At the HSE06 level, an Al atom (bonded to 4 O at 1.72 to 1.87 Å; bonded to the added O; 3.8 Å into the amorphous Al2O3 from the interface) at interstitial O (charge 0; 2.3 Å into the amorphous Al2O3 from the interface) in a stack of bilayer of a-Al₂O₃ on top of a-InGaZnO₄ (remark: one small model of the interface; includes a wider rearrangement of the stack; atoms move off their sites) shows a net charge on Al from ground-state IAO population analysis of 1.37 e.